First-principles data

ordered Zr₀.₂₅Ti₀.₇₅Fe [P4/mmm, no. 123], neutral antisite titanium on the zirconium sublattice (Ti_Zr), 32-atom cell
functional: PBEsol
remark: doubtful
density of states N(E) averaged over approximately EF ± 0.4 eV: 0.560 states/eV per atom

Y₂O [Fddd, no. 70]
functional: optPBE-vdW
density of states N(E) averaged over approximately EF ± 0.4 eV: 0.670 states/eV per atom

Hf₄CN [Cmmm, no. 65], tantalum-for-hafnium substitution (Ta_Hf) (next to 2 C and 1 N), 1 in 16
functional: PBEsol
density of states N(E) averaged over approximately EF ± 0.4 eV: 0.465 states/eV per atom

LaTiSb₂ [P4/nmm, no. 129], neutral antisite titanium on the lanthanum sublattice (Ti_La), 32-atom cell
functional: r2SCAN+SOC
density of states N(E) averaged over approximately EF ± 0.4 eV: 0.723 states/eV per atom